First-principles data

ωB97M-V/SMD//B3LYP-D4 predicts that the aqueous HO₂⁻ etch step that breaks the Al-O bond of the Al₂O₃ model cluster Al(OH)₂(H₂O)-OAl(OH)₂(H₂O) but not the etchant's O-O bond (extra explicit waters: 3, etchant: 1 M, path: new group binds to the metal first) (remark: this method missed its lab check; the metal has fewer neighbors than in many solids, so may react far more easily than its film; the metal may hold too few waters; ωB97M-V's barriers on metals are below measured ones; forms with a further bridge, which can be much lower, were left out) has a continuum solvation part of the Gibbs energy barrier at 25 °C of 5.8 kJ/mol, a zero-point part of the Gibbs energy barrier at 25 °C of -6.8 kJ/mol, a thermal enthalpy part of the Gibbs energy barrier at 25 °C of -1.2 kJ/mol and an entropic (-TΔS) part of the Gibbs energy barrier at 25 °C of 2.3 kJ/mol. ωB97M-V/SMD//B3LYP-D4 predicts that the aqueous oxidation of the Ge-Ge bond of Ge(GeH3)3-GeH3 (a cluster model of germanium) by H2O2 (3 further explicit waters, etchant at 1 mol/L, one-step oxidation) (remark: this method missed its lab check; ωB97M-V's barriers for Ge and SiGe are far above those from measured etch rates) has a continuum solvation part of the Gibbs energy barrier at 25 °C of 39.5 kJ/mol, a zero-point part of the Gibbs energy barrier at 25 °C of 0.7 kJ/mol and a thermal enthalpy part of the Gibbs energy barrier at 25 °C of -1.7 kJ/mol.